First-principles data

EAM (force field) gives CoCu3 in C2/m, monoclinic a bulk modulus of 130 GPa.

MACE-MPA-0 (machine-learned potential) predicts that LaEuRu4Al6 in P6/mmm, hexagonal has a bulk modulus of 111 GPa.

MACE-MPA-0 (machine-learned potential) gives Ga5AlN6 in R3, rhombohedral a bulk modulus of 159 GPa.

PBE gives Ni2AuSn in Fm-3m a bulk modulus of 147 GPa.